CdFeBO4 (space group Pnma); PBE+U; highest spin moment of any atom: 4.280 Bohr magnetons
Cs2F6TlV (space group R-3m); r²SCAN; highest spin moment of any atom: 1.850 Bohr magnetons
BiMnS3 (space group C2/m); LDA (remark: doubtful: it includes the strain energy of another functional's geometry); formation energy: -0.41 eV atom⁻¹
Cr4Si7Ta4 (space group I4/mmm); PBE; formation energy: -0.43 eV atom⁻¹
Se2Sn3 (space group P21/m); HSE06; calculated band-gap energy: 0.00 eV
Ge7Si (space group Pmm2), +3% biaxial strain in the (100) plane; PBEsol; lattice parameter along the a axis: 3.946 Å; b: 8.237 Å; lattice parameter c: 5.813 Å; ρ: 4.715 g/cm^3; mean NN distance: 2.467 Å; minimum first-shell distance around Si: 2.442 Å
NaH2AlCO5 (space group Imma), uniaxial strain ε = +2% along [001]; PBEsol (remark: doubtful); hole effective mass (harmonic mean over directions): 5.234 m_0
Mn6GaSnC2 (space group P4/mmm); WC; net spin moment: 0.68 μB per atom